Relaxed structures from a DFT study of F on C's site at the Si core of the Frank partial of vacancy type in SiC (P63mc)

They can include metastable forms and reference structures, such as a clean host or a free molecule. Learned potentials proposed many of the starting structures, and made any amorphous part.

The defect in the perfect supercell (C383FSi384, charge +2, net moment 1 μB), relaxed in r2SCAN:
768
Lattice="15.992 -20.1532 0 15.992 20.1532 0 0 0 12.3107" pbc="T T T"
C 17.766 -15.746 0.002
Si 15.989 -15.106 -0.001
C 10.66 -13.226 0
C 15.992 -13.226 0
C 21.323 -13.229 0.001
Si 14.213 -12.591 0
Si 19.547 -12.594 0
C 8.885 -10.702 0
C 14.216 -10.701 0
C 19.546 -10.703 0
Si 10.662 -10.077 0
Si 15.993 -10.075 0
Si 21.323 -10.077 0
C 10.664 -8.189 0
C 15.993 -8.189 0
C 21.323 -8.19 0
Si 7.114 -7.564 -0.001
Si 12.441 -7.558 0
Si 17.77 -7.557 0
Si 23.099 -7.559 0
C 7.116 -5.668 -0.001
C 12.442 -5.664 0
C 17.77 -5.664 0
C 23.1 -5.664 0
Si 10.668 -5.041 0
Si 15.994 -5.039 0
Si 21.321 -5.04 0
Si 26.648 -5.042 0
C 10.666 -3.152 0
C 15.994 -3.151 0
C 21.322 -3.152 0
C 26.652 -3.15 0
Si 8.895 -2.523 -0.001
Si 14.218 -2.52 0
Si 19.544 -2.52 0
Si 24.869 -2.521 0
C 14.216 -0.625 0
C 19.544 -0.626 0
C 24.869 -0.625 0
Si 10.671 -0.001 -0.001
Si 15.993 -0.001 0
Si 21.318 -0.001 0
C 10.664 1.887 0
C 15.992 1.887 0
C 21.32 1.887 0
C 26.646 1.889 -0.001
Si 12.443 2.519 0
Si 17.768 2.518 0
Si 23.093 2.52 0
C 7.109 4.413 0
C 12.439 4.413 0
C 17.768 4.413 0
C 23.098 4.413 0
C 28.427 4.418 -0.001
Si 10.664 5.038 0
Si 15.992 5.035 0
Si 21.32 5.036 0
Si 26.645 5.043 0
C 10.662 6.926 0
C 15.992 6.925 0
C 21.322 6.925 0
Si 8.886 7.557 0
Si 14.215 7.554 0
Si 19.545 7.553 0
Si 24.874 7.558 0
C 19.547 9.45 0
C 8.885 9.451 0
C 14.215 9.451 0
Si 10.661 10.074 0
Si 15.992 10.068 0
C 10.662 11.964 0
C 15.993 11.962 -0.001
Si 12.436 12.591 0
C 12.438 14.491 0
C 17.774 14.482 -0.001
Si 15.073 -17.608 1.539
C 15.099 -15.733 1.539
Si 13.316 -15.105 1.539
Si 18.658 -15.111 1.539
C 13.325 -13.224 1.539
C 18.657 -13.23 1.539
Si 11.546 -12.592 1.539
Si 16.881 -12.591 1.539
C 11.55 -10.7 1.539
C 16.881 -10.702 1.539
C 22.212 -10.702 1.539
Si 7.998 -10.08 1.539
Si 13.327 -10.075 1.539
Si 18.658 -10.076 1.539
C 7.999 -8.191 1.539
C 13.328 -8.189 1.539
C 18.658 -8.19 1.539
C 23.988 -8.189 1.539
Si 9.777 -7.56 1.539
Si 15.105 -7.557 1.539
Si 20.435 -7.558 1.539
Si 25.763 -7.56 1.539
C 9.778 -5.665 1.539
C 15.106 -5.664 1.539
C 20.435 -5.664 1.539
C 25.765 -5.663 1.539
Si 8.006 -5.045 1.539
Si 13.331 -5.04 1.539
Si 18.658 -5.04 1.539
Si 23.985 -5.041 1.539
C 2.719 -3.19 1.539
C 8.005 -3.154 1.539
C 13.33 -3.151 1.539
C 18.658 -3.152 1.539
C 23.987 -3.151 1.539
C 29.318 -3.144 1.539
Si 6.237 -2.529 1.539
Si 11.556 -2.521 1.539
Si 16.881 -2.52 1.539
Si 22.207 -2.52 1.539
Si 27.528 -2.52 1.539
C 6.231 -0.63 1.539
C 11.553 -0.626 1.539
C 16.88 -0.625 1.539
C 22.207 -0.626 1.539
C 27.528 -0.624 1.539
F 0.421 -0.338 1.539
Si 2.929 0.045 1.539
Si 8.016 -0.001 1.539
Si 13.331 -0.001 1.539
Si 18.656 -0.002 1.539
Si 23.978 0 1.539
Si 29.278 0.016 1.539
C 2.656 1.874 1.539
C 8 1.886 1.539
C 13.328 1.887 1.539
C 18.656 1.887 1.539
C 23.984 1.888 1.539
C 29.307 1.894 1.539
Si 4.468 2.53 1.539
Si 9.781 2.52 1.539
Si 15.105 2.518 1.539
Si 20.431 2.518 1.539
Si 25.754 2.523 1.539
C 4.441 4.412 1.539
C 9.774 4.413 1.539
C 15.104 4.413 1.539
C 20.433 4.413 1.539
C 25.762 4.415 1.539
Si 8.001 5.04 1.539
Si 13.328 5.036 1.539
Si 18.656 5.035 1.539
Si 23.983 5.039 1.539
C 7.997 6.926 1.539
C 13.327 6.926 1.539
C 18.657 6.925 1.539
C 23.987 6.926 1.539
Si 6.222 7.558 1.539
Si 11.551 7.556 1.539
Si 16.88 7.553 1.539
Si 22.21 7.555 1.539
C 22.212 9.45 1.539
C 11.55 9.451 1.539
C 16.881 9.45 1.539
Si 7.997 10.075 1.539
Si 13.326 10.07 1.539
Si 18.659 10.067 1.539
C 13.326 11.963 1.539
C 18.662 11.96 1.539
Si 15.101 12.581 1.539
Si 20.446 12.575 1.539
C 15.102 14.486 1.539
C 20.455 14.472 1.539
Si 13.32 15.107 1.539
Si 18.684 15.055 1.539
Si 16.93 17.352 1.539
C 15.975 -18.24 3.085
Si 17.771 -17.629 3.091
C 17.766 -15.746 3.076
Si 15.989 -15.106 3.079
C 10.66 -13.226 3.078
C 15.992 -13.226 3.078
C 21.323 -13.229 3.077
Si 14.213 -12.591 3.078
Si 19.547 -12.594 3.078
C 8.885 -10.702 3.078
C 14.216 -10.701 3.078
C 19.546 -10.703 3.078
Si 10.662 -10.077 3.078
Si 15.993 -10.075 3.078
Si 21.323 -10.077 3.078
C 10.664 -8.189 3.078
C 15.993 -8.189 3.078
C 21.323 -8.19 3.078
Si 7.114 -7.564 3.079
Si 12.441 -7.558 3.078
Si 17.77 -7.557 3.078
Si 23.099 -7.559 3.078
C 7.116 -5.668 3.079
C 12.442 -5.664 3.078
C 17.77 -5.664 3.078
C 23.1 -5.664 3.078
Si 5.346 -5.053 3.081
Si 10.668 -5.041 3.078
Si 15.994 -5.039 3.078
Si 21.321 -5.04 3.078
Si 26.648 -5.042 3.078
C 5.346 -3.159 3.079
C 10.666 -3.152 3.078
C 15.994 -3.151 3.078
C 21.322 -3.152 3.078
C 26.652 -3.15 3.078
Si 3.584 -2.545 3.091
Si 8.895 -2.523 3.079
Si 14.218 -2.52 3.078
Si 19.544 -2.52 3.078
Si 24.869 -2.521 3.078
C 3.584 -0.644 3.099
C 8.89 -0.627 3.079
C 14.216 -0.625 3.078
C 19.544 -0.626 3.078
C 24.869 -0.625 3.078
C 30.169 -0.622 3.088
Si 5.381 0.001 3.09
Si 10.671 -0.001 3.078
Si 15.993 -0.001 3.078
Si 21.318 -0.001 3.078
Si 26.634 0.003 3.08
C 5.335 1.885 3.079
C 10.664 1.887 3.078
C 15.992 1.887 3.078
C 21.32 1.887 3.078
C 26.646 1.889 3.079
Si 7.121 2.523 3.079
Si 12.443 2.519 3.078
Si 17.768 2.518 3.078
Si 23.093 2.52 3.078
Si 28.412 2.53 3.082
C 7.109 4.413 3.078
C 12.439 4.413 3.078
C 17.768 4.413 3.078
C 23.098 4.413 3.078
C 28.427 4.418 3.079
Si 5.336 5.041 3.081
Si 10.664 5.038 3.078
Si 15.992 5.035 3.078
Si 21.32 5.036 3.078
Si 26.645 5.043 3.078
C 10.662 6.926 3.078
C 15.992 6.925 3.078
C 21.322 6.925 3.078
Si 8.886 7.557 3.078
Si 14.215 7.554 3.078
Si 19.545 7.553 3.078
Si 24.874 7.558 3.078
C 19.547 9.45 3.078
C 8.885 9.451 3.078
C 14.215 9.451 3.078
Si 10.661 10.074 3.078
Si 15.992 10.068 3.078
Si 21.325 10.068 3.079
C 10.662 11.964 3.078
C 15.993 11.962 3.078
C 21.328 11.959 3.08
Si 12.436 12.591 3.078
Si 17.772 12.578 3.08
C 12.438 14.491 3.078
C 17.774 14.482 3.079
Si 15.991 15.074 3.083
C 15.992 17.001 3.082
Si 14.201 17.626 3.079
Si 31.83 0.102 3.25
Si 15.08 -17.601 4.641
C 15.098 -15.726 4.62
Si 13.316 -15.103 4.619
Si 18.66 -15.111 4.618
C 13.325 -13.223 4.617
C 18.657 -13.229 4.616
Si 11.546 -12.591 4.617
Si 16.881 -12.591 4.617
C 11.55 -10.7 4.617
C 16.881 -10.701 4.616
C 22.211 -10.702 4.616
Si 7.997 -10.08 4.617
Si 13.327 -10.075 4.617
Si 18.658 -10.076 4.617
C 7.999 -8.191 4.618
C 13.328 -8.189 4.617
C 18.658 -8.19 4.617
C 23.988 -8.19 4.617
Si 9.777 -7.56 4.617
Si 15.105 -7.557 4.617
Si 20.435 -7.558 4.617
Si 25.763 -7.56 4.617
C 9.778 -5.665 4.617
C 15.106 -5.664 4.617
C 20.435 -5.664 4.617
C 25.765 -5.663 4.617
Si 8.005 -5.044 4.618
Si 13.331 -5.04 4.617
Si 18.658 -5.039 4.617
Si 23.985 -5.041 4.617
C 8.004 -3.154 4.618
C 13.33 -3.151 4.617
C 18.658 -3.152 4.617
C 23.987 -3.151 4.617
C 29.32 -3.15 4.616
C 2.668 -3.15 4.615
Si 6.235 -2.527 4.622
Si 11.556 -2.521 4.617
Si 16.881 -2.52 4.617
Si 22.207 -2.52 4.617
Si 27.532 -2.523 4.618
C 0.886 -0.623 4.583
C 6.233 -0.63 4.626
C 11.553 -0.626 4.617
C 16.88 -0.626 4.617
C 22.207 -0.626 4.617
C 27.523 -0.626 4.621
Si 2.676 0.01 4.621
Si 8.014 -0.001 4.621
Si 13.331 -0.001 4.617
Si 18.656 -0.002 4.617
Si 23.978 0 4.618
Si 29.275 0.007 4.642
C 2.665 1.886 4.617
C 7.999 1.886 4.618
C 13.328 1.887 4.617
C 18.656 1.887 4.617
C 23.983 1.888 4.617
C 29.309 1.893 4.621
Si 4.451 2.524 4.62
Si 9.78 2.52 4.617
Si 15.105 2.518 4.617
Si 20.431 2.518 4.617
Si 25.754 2.523 4.618
C 4.442 4.412 4.616
C 9.774 4.413 4.617
C 15.104 4.413 4.617
C 20.433 4.413 4.617
C 25.762 4.415 4.617
Si 8 5.039 4.618
Si 13.328 5.036 4.617
Si 18.656 5.035 4.617
Si 23.983 5.039 4.617
C 7.996 6.926 4.617
C 13.327 6.926 4.617
C 18.657 6.925 4.617
C 23.987 6.926 4.617
Si 6.221 7.558 4.617
Si 11.551 7.556 4.617
Si 16.88 7.553 4.617
Si 22.21 7.555 4.617
C 22.213 9.45 4.618
C 11.55 9.452 4.617
C 16.881 9.451 4.617
Si 7.996 10.075 4.617
Si 13.326 10.071 4.617
Si 18.659 10.068 4.618
C 13.326 11.964 4.617
C 18.66 11.961 4.618
Si 15.102 12.584 4.619
Si 20.439 12.587 4.617
C 15.102 14.488 4.621
C 20.438 14.488 4.616
Si 13.321 15.108 4.618
Si 18.664 15.102 4.62
Si 16.887 17.624 4.619
C 15.989 -18.262 6.156
Si 17.769 -17.626 6.16
C 17.767 -15.739 6.155
Si 15.992 -15.104 6.159
C 10.66 -13.225 6.156
C 15.992 -13.224 6.156
C 21.323 -13.228 6.155
Si 14.213 -12.59 6.156
Si 19.547 -12.594 6.155
C 8.885 -10.702 6.156
C 14.216 -10.7 6.155
C 19.546 -10.703 6.155
Si 10.662 -10.076 6.156
Si 15.993 -10.074 6.155
Si 21.323 -10.077 6.155
C 10.664 -8.189 6.156
C 15.993 -8.189 6.155
C 21.323 -8.19 6.155
Si 7.112 -7.561 6.156
Si 12.441 -7.557 6.156
Si 17.77 -7.557 6.155
Si 23.099 -7.559 6.155
C 7.111 -5.664 6.155
C 12.441 -5.664 6.156
C 17.77 -5.664 6.155
C 23.1 -5.664 6.155
Si 5.338 -5.045 6.157
Si 10.667 -5.041 6.156
Si 15.994 -5.039 6.155
Si 21.321 -5.04 6.155
Si 26.649 -5.043 6.156
C 5.334 -3.152 6.155
C 10.666 -3.152 6.156
C 15.994 -3.151 6.155
C 21.322 -3.152 6.155
C 26.653 -3.152 6.156
Si 3.562 -2.524 6.159
Si 8.894 -2.522 6.157
Si 14.219 -2.52 6.155
Si 19.544 -2.52 6.155
Si 24.87 -2.521 6.156
C 3.55 -0.626 6.152
C 8.89 -0.627 6.158
C 14.217 -0.625 6.155
C 19.544 -0.626 6.155
C 24.869 -0.625 6.157
C 30.202 -0.623 6.155
Si 5.338 0 6.158
Si 10.67 -0.001 6.157
Si 15.993 -0.001 6.155
Si 21.317 -0.001 6.155
Si 26.635 0.002 6.161
Si 31.969 0.009 6.17
C 5.331 1.886 6.155
C 10.663 1.887 6.156
C 15.992 1.887 6.155
C 21.32 1.887 6.155
C 26.646 1.889 6.157
Si 7.114 2.52 6.156
Si 12.442 2.519 6.156
Si 17.768 2.518 6.155
Si 23.092 2.52 6.156
Si 28.414 2.529 6.161
C 7.108 4.412 6.155
C 12.439 4.413 6.155
C 17.768 4.413 6.155
C 23.097 4.414 6.155
C 28.426 4.418 6.156
Si 5.335 5.04 6.156
Si 10.664 5.038 6.156
Si 15.992 5.036 6.155
Si 21.319 5.036 6.155
Si 26.646 5.043 6.156
C 10.662 6.926 6.156
C 15.992 6.926 6.156
C 21.322 6.925 6.156
Si 8.886 7.557 6.156
Si 14.215 7.555 6.156
Si 19.545 7.554 6.156
Si 24.874 7.558 6.156
C 8.885 9.451 6.155
C 14.216 9.452 6.155
C 19.547 9.45 6.156
Si 10.661 10.074 6.156
Si 15.992 10.07 6.156
Si 21.324 10.072 6.156
C 10.662 11.964 6.155
C 15.993 11.964 6.156
C 21.325 11.963 6.156
Si 12.436 12.592 6.156
Si 17.771 12.588 6.156
C 12.438 14.491 6.156
C 17.771 14.49 6.155
Si 15.995 15.108 6.158
C 15.994 17.007 6.152
Si 14.211 17.631 6.157
Si 15.094 -17.624 7.694
C 15.101 -15.736 7.694
Si 13.321 -15.107 7.694
Si 18.66 -15.11 7.694
C 13.326 -13.224 7.694
C 18.657 -13.227 7.694
Si 11.547 -12.592 7.694
Si 16.882 -12.589 7.694
C 11.551 -10.7 7.694
C 16.881 -10.7 7.694
C 22.211 -10.702 7.694
Si 7.997 -10.079 7.694
Si 13.327 -10.075 7.694
Si 18.658 -10.076 7.694
C 7.998 -8.19 7.694
C 13.329 -8.189 7.694
C 18.659 -8.19 7.694
C 23.988 -8.19 7.694
Si 9.776 -7.559 7.694
Si 15.106 -7.557 7.694
Si 20.435 -7.558 7.694
Si 25.763 -7.56 7.694
C 9.776 -5.664 7.694
C 15.106 -5.664 7.694
C 20.435 -5.664 7.694
C 25.765 -5.664 7.694
Si 8.002 -5.042 7.694
Si 13.331 -5.04 7.694
Si 18.658 -5.04 7.694
Si 23.985 -5.041 7.694
C 2.667 -3.151 7.694
C 7.999 -3.152 7.694
C 13.33 -3.151 7.694
C 18.658 -3.152 7.694
C 23.987 -3.152 7.694
C 29.319 -3.15 7.694
Si 6.227 -2.523 7.694
Si 11.556 -2.52 7.694
Si 16.881 -2.52 7.694
Si 22.207 -2.521 7.694
Si 27.536 -2.521 7.694
C 0.89 -0.626 7.694
C 6.218 -0.627 7.694
C 11.554 -0.626 7.694
C 16.88 -0.626 7.694
C 22.206 -0.626 7.694
C 27.536 -0.624 7.694
Si 2.671 0.004 7.694
Si 8.003 -0.001 7.694
Si 13.332 -0.001 7.694
Si 18.656 -0.002 7.694
Si 23.976 0 7.694
Si 29.304 0.005 7.694
C 2.665 1.888 7.694
C 7.997 1.886 7.694
C 13.328 1.887 7.694
C 18.656 1.887 7.694
C 23.982 1.888 7.694
C 29.314 1.891 7.694
Si 4.447 2.523 7.694
Si 9.778 2.519 7.694
Si 15.105 2.518 7.694
Si 20.431 2.518 7.694
Si 25.753 2.523 7.694
C 4.442 4.413 7.694
C 9.773 4.413 7.694
C 15.104 4.413 7.694
C 20.433 4.413 7.694
C 25.761 4.415 7.694
Si 8 5.039 7.694
Si 13.328 5.037 7.694
Si 18.656 5.035 7.694
Si 23.982 5.039 7.694
C 7.996 6.925 7.694
C 13.327 6.926 7.694
C 18.657 6.925 7.694
C 23.987 6.926 7.694
Si 6.221 7.558 7.694
Si 11.551 7.556 7.694
Si 16.88 7.554 7.694
Si 22.21 7.556 7.694
C 11.55 9.452 7.694
C 16.881 9.451 7.694
C 22.212 9.451 7.694
Si 7.996 10.075 7.694
Si 13.327 10.073 7.694
Si 18.659 10.071 7.694
C 13.327 11.965 7.694
C 18.659 11.964 7.694
Si 15.103 12.591 7.694
Si 20.438 12.59 7.694
C 15.105 14.493 7.694
C 20.437 14.489 7.694
Si 13.324 15.11 7.694
Si 18.663 15.107 7.694
Si 16.885 17.627 7.694
C 15.989 -18.262 9.233
Si 17.769 -17.626 9.229
C 17.767 -15.739 9.233
Si 15.992 -15.104 9.229
C 10.66 -13.225 9.233
C 15.992 -13.223 9.232
C 21.323 -13.228 9.233
Si 14.213 -12.59 9.232
Si 19.547 -12.594 9.233
C 8.885 -10.702 9.233
C 14.216 -10.7 9.233
C 19.546 -10.703 9.233
Si 10.662 -10.076 9.233
Si 15.993 -10.074 9.233
Si 21.323 -10.077 9.233
C 10.664 -8.189 9.233
C 15.993 -8.189 9.233
C 21.323 -8.19 9.233
Si 7.112 -7.561 9.233
Si 12.441 -7.557 9.233
Si 17.77 -7.557 9.233
Si 23.099 -7.559 9.233
C 7.111 -5.665 9.233
C 12.441 -5.664 9.233
C 17.77 -5.664 9.233
C 23.1 -5.664 9.233
Si 5.338 -5.045 9.232
Si 10.667 -5.041 9.232
Si 15.994 -5.039 9.233
Si 21.321 -5.04 9.233
Si 26.649 -5.043 9.232
C 5.334 -3.152 9.233
C 10.666 -3.152 9.232
C 15.994 -3.151 9.233
C 21.322 -3.152 9.233
C 26.653 -3.152 9.232
Si 3.562 -2.524 9.229
Si 8.894 -2.522 9.232
Si 14.219 -2.52 9.233
Si 19.544 -2.52 9.233
Si 24.87 -2.521 9.233
C 3.55 -0.626 9.236
C 8.89 -0.627 9.23
C 14.217 -0.625 9.233
C 19.544 -0.626 9.233
C 24.869 -0.625 9.232
C 30.202 -0.623 9.233
Si 5.338 0 9.231
Si 10.67 -0.001 9.232
Si 15.993 -0.001 9.233
Si 21.317 -0.001 9.233
Si 26.635 0.002 9.228
Si 31.969 0.009 9.219
C 5.331 1.886 9.233
C 10.663 1.887 9.233
C 15.992 1.887 9.233
C 21.32 1.887 9.233
C 26.646 1.889 9.232
Si 7.114 2.52 9.232
Si 12.442 2.519 9.233
Si 17.768 2.518 9.233
Si 23.092 2.52 9.233
Si 28.414 2.529 9.228
C 7.108 4.412 9.233
C 12.439 4.413 9.233
C 17.768 4.413 9.233
C 23.097 4.414 9.233
C 28.426 4.418 9.232
Si 5.335 5.04 9.232
Si 10.664 5.038 9.233
Si 15.992 5.036 9.233
Si 21.319 5.036 9.233
Si 26.646 5.043 9.232
C 10.662 6.926 9.233
C 15.992 6.926 9.233
C 21.322 6.925 9.233
Si 8.886 7.557 9.233
Si 14.215 7.555 9.233
Si 19.545 7.554 9.233
Si 24.874 7.558 9.233
C 8.885 9.451 9.233
C 14.216 9.452 9.233
C 19.547 9.45 9.232
Si 10.661 10.074 9.233
Si 15.992 10.07 9.233
Si 21.324 10.072 9.233
C 10.662 11.964 9.233
C 15.993 11.964 9.232
C 21.325 11.963 9.233
Si 12.436 12.592 9.232
Si 17.771 12.588 9.232
C 12.438 14.491 9.233
C 17.771 14.49 9.233
Si 15.995 15.108 9.231
C 15.994 17.007 9.237
Si 14.211 17.631 9.232
Si 15.08 -17.601 10.747
Si 29.275 0.007 10.746
C 15.098 -15.726 10.768
Si 13.316 -15.103 10.77
Si 18.66 -15.111 10.771
C 13.325 -13.223 10.771
C 18.657 -13.229 10.773
Si 11.546 -12.591 10.772
Si 16.881 -12.591 10.771
C 11.55 -10.7 10.772
C 16.881 -10.701 10.772
C 22.211 -10.702 10.772
Si 7.997 -10.08 10.771
Si 13.327 -10.075 10.772
Si 18.658 -10.076 10.772
C 7.999 -8.191 10.771
C 13.328 -8.189 10.772
C 18.658 -8.19 10.772
C 23.988 -8.19 10.772
Si 9.777 -7.56 10.771
Si 15.105 -7.557 10.772
Si 20.435 -7.558 10.772
Si 25.763 -7.56 10.772
C 9.778 -5.665 10.771
C 15.106 -5.664 10.772
C 20.435 -5.664 10.772
C 25.765 -5.663 10.772
Si 8.005 -5.044 10.77
Si 13.331 -5.04 10.772
Si 18.658 -5.039 10.772
Si 23.985 -5.041 10.772
C 8.004 -3.154 10.771
C 13.33 -3.151 10.772
C 18.658 -3.152 10.772
C 23.987 -3.151 10.772
C 29.32 -3.15 10.773
C 2.668 -3.15 10.773
Si 6.235 -2.527 10.767
Si 11.556 -2.521 10.771
Si 16.881 -2.52 10.772
Si 22.207 -2.52 10.772
Si 27.532 -2.523 10.771
C 0.886 -0.623 10.806
C 6.233 -0.63 10.763
C 11.553 -0.626 10.771
C 16.88 -0.626 10.772
C 22.207 -0.626 10.772
C 27.523 -0.626 10.768
Si 2.676 0.011 10.768
Si 8.014 -0.001 10.768
Si 13.331 -0.001 10.772
Si 18.656 -0.002 10.772
Si 23.978 0 10.771
C 2.665 1.886 10.772
C 7.999 1.886 10.771
C 13.328 1.887 10.772
C 18.656 1.887 10.772
C 23.983 1.888 10.772
C 29.308 1.893 10.768
Si 4.451 2.524 10.768
Si 9.78 2.52 10.771
Si 15.105 2.518 10.772
Si 20.431 2.518 10.772
Si 25.754 2.523 10.77
C 4.442 4.412 10.772
C 9.774 4.413 10.772
C 15.104 4.413 10.772
C 20.433 4.413 10.772
C 25.762 4.415 10.771
Si 8 5.039 10.771
Si 13.328 5.036 10.772
Si 18.656 5.035 10.772
Si 23.983 5.039 10.772
C 7.996 6.926 10.772
C 13.327 6.926 10.772
C 18.657 6.925 10.772
C 23.987 6.926 10.772
Si 6.221 7.558 10.771
Si 11.551 7.556 10.772
Si 16.88 7.553 10.772
Si 22.21 7.555 10.771
C 22.213 9.45 10.771
C 11.55 9.452 10.772
C 16.881 9.451 10.771
Si 7.996 10.075 10.772
Si 13.326 10.071 10.772
Si 18.659 10.068 10.771
C 13.326 11.964 10.772
C 18.66 11.961 10.77
Si 15.102 12.584 10.769
Si 20.439 12.587 10.771
C 15.102 14.488 10.768
C 20.438 14.488 10.772
Si 13.321 15.108 10.771
Si 18.664 15.102 10.768
Si 16.887 17.624 10.77
Si 31.83 0.102 12.138
C 15.975 -18.24 12.303
Si 17.771 -17.629 12.298
Si 5.346 -5.053 12.308
C 5.346 -3.159 12.309
Si 3.584 -2.545 12.298
C 3.584 -0.644 12.289
C 8.89 -0.627 12.309
C 30.168 -0.622 12.301
Si 5.381 0.001 12.299
Si 26.634 0.003 12.309
C 5.335 1.885 12.309
Si 7.121 2.523 12.309
Si 28.412 2.53 12.306
Si 5.336 5.041 12.308
Si 21.325 10.068 12.309
C 21.328 11.959 12.308
Si 17.772 12.578 12.308
Si 15.991 15.074 12.305
C 15.992 17.001 12.307
Si 14.201 17.626 12.309
